With transition-state theory on PBE0-D3(BJ), we obtain for the gas-phase reaction Ti(MeCp)(NMe2)3 → Ti(MeCp)H(NMe2)2 + MeN=CH2 (remark: not checked against measurements) a log10 of the first-order rate coefficient at the high-pressure limit, in s⁻¹, at 200 °C of -11.5, a log10 of the first-order rate coefficient at the high-pressure limit, in s⁻¹, at 300 °C of -7.3 and a log10 of the first-order rate coefficient at the high-pressure limit, in s⁻¹, at 400 °C of -4.3.

Calculations on the gas-phase reaction BiH2(OH) → BiH + H2O with transition-state theory on r²SCAN-D4//PBE0-D3(BJ) (remark: not checked against measurements; the products need a change of spin) yield a log10 of the first-order rate coefficient at the high-pressure limit, in s⁻¹, at 200 °C of -3.0, a log10 of the first-order rate coefficient at the high-pressure limit, in s⁻¹, at 300 °C of -0.1 and a log10 of the first-order rate coefficient at the high-pressure limit, in s⁻¹, at 400 °C of 1.9.

Calculations on the gas-phase reaction SiMe3(NiPr2) → SiHMe3 + iPrN=CMe2 with transition-state theory on PBE0-D3(BJ) (remark: not checked against measurements) yield a log10 of the first-order rate coefficient at the high-pressure limit, in s⁻¹, at 200 °C of -22.2, a log10 of the first-order rate coefficient at the high-pressure limit, in s⁻¹, at 300 °C of -16.1 and a log10 of the first-order rate coefficient at the high-pressure limit, in s⁻¹, at 400 °C of -11.7.

With transition-state theory on CCSD(T)//PBE0-D3(BJ), we obtain for the gas-phase reaction Zn(OiPr)2 → ZnH(OiPr) + Me2CO (remark: not checked against measurements) a log10 of the first-order rate coefficient at the high-pressure limit, in s⁻¹, at 200 °C of -2.3, a log10 of the first-order rate coefficient at the high-pressure limit, in s⁻¹, at 300 °C of 0.4 and a log10 of the first-order rate coefficient at the high-pressure limit, in s⁻¹, at 400 °C of 2.3.

With transition-state theory on ωB97M-V//PBE0-D3(BJ), we obtain for the gas-phase reaction Bi(NEt2)3 → Bi(NHEt)(NEt2)2 + C2H4 (remark: not checked against measurements) a log10 of the first-order rate coefficient at the high-pressure limit, in s⁻¹, at 200 °C of -15.3, a log10 of the first-order rate coefficient at the high-pressure limit, in s⁻¹, at 300 °C of -10.3 and a log10 of the first-order rate coefficient at the high-pressure limit, in s⁻¹, at 400 °C of -6.7.

With transition-state theory on PBE0-D3(BJ), we obtain for the gas-phase reaction SiH3(OEt) → SiH4 + MeCHO (remark: not checked against measurements) a log10 of the first-order rate coefficient at the high-pressure limit, in s⁻¹, at 200 °C of -17.9, a log10 of the first-order rate coefficient at the high-pressure limit, in s⁻¹, at 300 °C of -12.5 and a log10 of the first-order rate coefficient at the high-pressure limit, in s⁻¹, at 400 °C of -8.6.

With transition-state theory on r²SCAN-D4//PBE0-D3(BJ), we obtain for the gas-phase reaction W(O)HCl3 → WOCl2 + HCl (remark: not checked against measurements; the products need a change of spin) a log10 of the first-order rate coefficient at the high-pressure limit, in s⁻¹, at 200 °C of -7.9, a log10 of the first-order rate coefficient at the high-pressure limit, in s⁻¹, at 300 °C of -4.0 and a log10 of the first-order rate coefficient at the high-pressure limit, in s⁻¹, at 400 °C of -1.3.

With transition-state theory on ωB97M-V//PBE0-D3(BJ), we obtain for the gas-phase reaction Hf(MeCp)(NMe2)3 → Hf(MeCp)H(NMe2)2 + MeN=CH2 (remark: not checked against measurements) a log10 of the first-order rate coefficient at the high-pressure limit, in s⁻¹, at 200 °C of -8.9, a log10 of the first-order rate coefficient at the high-pressure limit, in s⁻¹, at 300 °C of -5.1 and a log10 of the first-order rate coefficient at the high-pressure limit, in s⁻¹, at 400 °C of -2.5.

With transition-state theory on CCSD(T)//PBE0-D3(BJ), we obtain for the gas-phase reaction InH2(SiMe3) → InH + SiHMe3 (remark: not checked against measurements) a log10 of the first-order rate coefficient at the high-pressure limit, in s⁻¹, at 200 °C of -1.4, a log10 of the first-order rate coefficient at the high-pressure limit, in s⁻¹, at 300 °C of 0.9 and a log10 of the first-order rate coefficient at the high-pressure limit, in s⁻¹, at 400 °C of 2.6.

With transition-state theory on r²SCAN-D4//PBE0-D3(BJ), we obtain for the gas-phase reaction Si(vinyl)4 → SiH(vinyl)3 + C2H2 (remark: not checked against measurements) a log10 of the first-order rate coefficient at the high-pressure limit, in s⁻¹, at 200 °C of -27.0, a log10 of the first-order rate coefficient at the high-pressure limit, in s⁻¹, at 300 °C of -19.9 and a log10 of the first-order rate coefficient at the high-pressure limit, in s⁻¹, at 400 °C of -14.9.

With transition-state theory on r²SCAN-D4//PBE0-D3(BJ), we obtain for the gas-phase reaction La(OMe)3 → LaH(OMe)2 + HCHO (remark: not checked against measurements; the saddle lies below the separated products; a lower saddle may have been missed) a log10 of the first-order rate coefficient at the high-pressure limit, in s⁻¹, at 200 °C of -12.3, a log10 of the first-order rate coefficient at the high-pressure limit, in s⁻¹, at 300 °C of -6.9 and a log10 of the first-order rate coefficient at the high-pressure limit, in s⁻¹, at 400 °C of -3.2.

With transition-state theory on PBE0-D3(BJ), we obtain for the gas-phase reaction Sc(vinyl)3 → ScH(vinyl)2 + C2H2 (remark: not checked against measurements; the saddle lies below the separated products) a log10 of the first-order rate coefficient at the high-pressure limit, in s⁻¹, at 200 °C of -6.2, a log10 of the first-order rate coefficient at the high-pressure limit, in s⁻¹, at 300 °C of -2.1 and a log10 of the first-order rate coefficient at the high-pressure limit, in s⁻¹, at 400 °C of 0.8.

Calculations on the gas-phase reaction NiHCl → Ni + HCl with transition-state theory on ωB97M(2)//PBE0-D3(BJ) (remark: not checked against measurements; the saddle lies below the separated products; a ground state's spin is unsure; the program warned about an electronic state) yield a log10 of the first-order rate coefficient at the high-pressure limit, in s⁻¹, at 200 °C of -5.2, a log10 of the first-order rate coefficient at the high-pressure limit, in s⁻¹, at 300 °C of -1.7 and a log10 of the first-order rate coefficient at the high-pressure limit, in s⁻¹, at 400 °C of 0.7.

Calculations on the gas-phase reaction Zr(iPr)4 → ZrH(iPr)3 + propene with transition-state theory on ωB97M(2)//ωB97M-V (remark: not checked against measurements; the saddle lies below the separated products) yield a log10 of the first-order rate coefficient at the high-pressure limit, in s⁻¹, at 200 °C of 0.3, a log10 of the first-order rate coefficient at the high-pressure limit, in s⁻¹, at 300 °C of 2.4 and a log10 of the first-order rate coefficient at the high-pressure limit, in s⁻¹, at 400 °C of 3.9.

Calculations on the gas-phase reaction Sc(tBu)3 → ScH(tBu)2 + Me2C=CH2 with transition-state theory on PBE0-D3(BJ) (remark: not checked against measurements; the saddle lies below the separated products) yield a log10 of the first-order rate coefficient at the high-pressure limit, in s⁻¹, at 200 °C of 5.0, a log10 of the first-order rate coefficient at the high-pressure limit, in s⁻¹, at 300 °C of 6.5 and a log10 of the first-order rate coefficient at the high-pressure limit, in s⁻¹, at 400 °C of 7.6.

Calculations on the gas-phase reaction In(OEt)3 → InH(OEt)2 + MeCHO with transition-state theory on PBE0-D3(BJ) (remark: not checked against measurements) yield a log10 of the first-order rate coefficient at the high-pressure limit, in s⁻¹, at 200 °C of -0.5, a log10 of the first-order rate coefficient at the high-pressure limit, in s⁻¹, at 300 °C of 2.0 and a log10 of the first-order rate coefficient at the high-pressure limit, in s⁻¹, at 400 °C of 3.7.

With transition-state theory on ωB97M-V//PBE0-D3(BJ), we obtain for the gas-phase reaction Ta(NtBu)H(NEtMe)2 → Ta(NtBu)(NEtMe) + HNEtMe (remark: not checked against measurements; the saddle lies below the separated products) a log10 of the first-order rate coefficient at the high-pressure limit, in s⁻¹, at 200 °C of -17.5, a log10 of the first-order rate coefficient at the high-pressure limit, in s⁻¹, at 300 °C of -11.1 and a log10 of the first-order rate coefficient at the high-pressure limit, in s⁻¹, at 400 °C of -6.6.

Calculations on the gas-phase reaction ZnH(NHtBu) → Zn + tBuNH2 with transition-state theory on ωB97M(2)//PBE0-D3(BJ) (remark: not checked against measurements) yield a log10 of the first-order rate coefficient at the high-pressure limit, in s⁻¹, at 200 °C of -16.9, a log10 of the first-order rate coefficient at the high-pressure limit, in s⁻¹, at 300 °C of -11.6 and a log10 of the first-order rate coefficient at the high-pressure limit, in s⁻¹, at 400 °C of -7.9.

With transition-state theory on PBE0-D3(BJ), we obtain for the gas-phase reaction ZnH(OiPr) → ZnH(OH) + propene (remark: not checked against measurements) a log10 of the first-order rate coefficient at the high-pressure limit, in s⁻¹, at 200 °C of -13.8, a log10 of the first-order rate coefficient at the high-pressure limit, in s⁻¹, at 300 °C of -8.9 and a log10 of the first-order rate coefficient at the high-pressure limit, in s⁻¹, at 400 °C of -5.5.

Calculations on the gas-phase reaction AsH2(OtBu) → AsH + tBuOH with transition-state theory on PBE0-D3(BJ) (remark: not checked against measurements; the products need a change of spin) yield a log10 of the first-order rate coefficient at the high-pressure limit, in s⁻¹, at 200 °C of -8.8, a log10 of the first-order rate coefficient at the high-pressure limit, in s⁻¹, at 300 °C of -4.9 and a log10 of the first-order rate coefficient at the high-pressure limit, in s⁻¹, at 400 °C of -2.2.

With transition-state theory on PBE0-D3(BJ)//ωB97M-V, we obtain for the gas-phase reaction AsH2(iPr) → AsH + C3H8 (remark: not checked against measurements; the products need a change of spin) a log10 of the first-order rate coefficient at the high-pressure limit, in s⁻¹, at 200 °C of -8.8, a log10 of the first-order rate coefficient at the high-pressure limit, in s⁻¹, at 300 °C of -4.9 and a log10 of the first-order rate coefficient at the high-pressure limit, in s⁻¹, at 400 °C of -2.2.

With transition-state theory on PBE0-D3(BJ), we obtain for the gas-phase reaction ZnH(nPr) → ZnH2 + propene (remark: not checked against measurements) a log10 of the first-order rate coefficient at the high-pressure limit, in s⁻¹, at 200 °C of -6.3, a log10 of the first-order rate coefficient at the high-pressure limit, in s⁻¹, at 300 °C of -2.9 and a log10 of the first-order rate coefficient at the high-pressure limit, in s⁻¹, at 400 °C of -0.5.

With transition-state theory on ωB97M(2)//PBE0-D3(BJ), we obtain for the gas-phase reaction Se(NiPr2)2 → Se(NHiPr)(NiPr2) + propene (remark: not checked against measurements) a log10 of the first-order rate coefficient at the high-pressure limit, in s⁻¹, at 200 °C of -17.0, a log10 of the first-order rate coefficient at the high-pressure limit, in s⁻¹, at 300 °C of -11.7 and a log10 of the first-order rate coefficient at the high-pressure limit, in s⁻¹, at 400 °C of -8.0.

Calculations on the gas-phase reaction InCl2(OEt) → InCl2(OH) + C2H4 with transition-state theory on PBE0-D3(BJ) (remark: not checked against measurements) yield a log10 of the first-order rate coefficient at the high-pressure limit, in s⁻¹, at 200 °C of -12.9, a log10 of the first-order rate coefficient at the high-pressure limit, in s⁻¹, at 300 °C of -8.3 and a log10 of the first-order rate coefficient at the high-pressure limit, in s⁻¹, at 400 °C of -5.0.

With transition-state theory on ωB97M-V//PBE0-D3(BJ), we obtain for the gas-phase reaction AlCl2(NHiPr) → AlCl2(NH2) + propene (remark: not checked against measurements) a log10 of the first-order rate coefficient at the high-pressure limit, in s⁻¹, at 200 °C of -21.5, a log10 of the first-order rate coefficient at the high-pressure limit, in s⁻¹, at 300 °C of -15.4 and a log10 of the first-order rate coefficient at the high-pressure limit, in s⁻¹, at 400 °C of -11.0.

With transition-state theory on CCSD(T)//PBE0-D3(BJ), we obtain for the gas-phase reaction Si(tBu)(OMe)3 → SiH(OMe)3 + Me2C=CH2 (remark: not checked against measurements) a log10 of the first-order rate coefficient at the high-pressure limit, in s⁻¹, at 200 °C of -26.0, a log10 of the first-order rate coefficient at the high-pressure limit, in s⁻¹, at 300 °C of -19.3 and a log10 of the first-order rate coefficient at the high-pressure limit, in s⁻¹, at 400 °C of -14.5.

With transition-state theory on ωB97M(2)//PBE0-D3(BJ), we obtain for the gas-phase reaction Zr(NMe2)3(OEt) → ZrH(NMe2)3 + MeCHO (remark: not checked against measurements; the saddle lies below the separated products) a log10 of the first-order rate coefficient at the high-pressure limit, in s⁻¹, at 200 °C of -10.6, a log10 of the first-order rate coefficient at the high-pressure limit, in s⁻¹, at 300 °C of -6.4 and a log10 of the first-order rate coefficient at the high-pressure limit, in s⁻¹, at 400 °C of -3.5.

With transition-state theory on ωB97M-V//PBE0-D3(BJ), we obtain for the gas-phase reaction ZrEt(OMe)3 → ZrH(OMe)3 + C2H4 (remark: not checked against measurements) a log10 of the first-order rate coefficient at the high-pressure limit, in s⁻¹, at 200 °C of -2.8, a log10 of the first-order rate coefficient at the high-pressure limit, in s⁻¹, at 300 °C of -0.1 and a log10 of the first-order rate coefficient at the high-pressure limit, in s⁻¹, at 400 °C of 1.8.

With transition-state theory on PBE0-D3(BJ), we obtain for the gas-phase reaction Sb(iBu)3 → SbH(iBu)2 + Me2C=CH2 (remark: not checked against measurements) a log10 of the first-order rate coefficient at the high-pressure limit, in s⁻¹, at 200 °C of -13.3, a log10 of the first-order rate coefficient at the high-pressure limit, in s⁻¹, at 300 °C of -8.5 and a log10 of the first-order rate coefficient at the high-pressure limit, in s⁻¹, at 400 °C of -5.1.

With transition-state theory on ωB97M-V//PBE0-D3(BJ), we obtain for the gas-phase reaction GeMe3(iBu) → GeHMe3 + Me2C=CH2 (remark: not checked against measurements) a log10 of the first-order rate coefficient at the high-pressure limit, in s⁻¹, at 200 °C of -26.7, a log10 of the first-order rate coefficient at the high-pressure limit, in s⁻¹, at 300 °C of -19.7 and a log10 of the first-order rate coefficient at the high-pressure limit, in s⁻¹, at 400 °C of -14.8.

Calculations on the gas-phase reaction B(OEt)3 → B(OH)(OEt)2 + C2H4 with transition-state theory on PBE0-D3(BJ) (remark: not checked against measurements) yield a log10 of the first-order rate coefficient at the high-pressure limit, in s⁻¹, at 200 °C of -15.9, a log10 of the first-order rate coefficient at the high-pressure limit, in s⁻¹, at 300 °C of -10.6 and a log10 of the first-order rate coefficient at the high-pressure limit, in s⁻¹, at 400 °C of -6.9.

With transition-state theory on ωB97M(2)//PBE0-D3(BJ), we obtain for the gas-phase reaction GaH2(OSiMe3) → GaH + SiMe3(OH) (remark: not checked against measurements) a log10 of the first-order rate coefficient at the high-pressure limit, in s⁻¹, at 200 °C of -13.3, a log10 of the first-order rate coefficient at the high-pressure limit, in s⁻¹, at 300 °C of -8.5 and a log10 of the first-order rate coefficient at the high-pressure limit, in s⁻¹, at 400 °C of -5.2.